Task: estimate the rMS-RPBEl result for a neutral Fe vacancy (next to 4 Al and 4 Fe) in MnFe2Al (space group #216) (32-atom cell, from the pure elements) (remark: doubtful: it includes the strain energy of another functional's geometry).
Answer: E_f -4.24 eV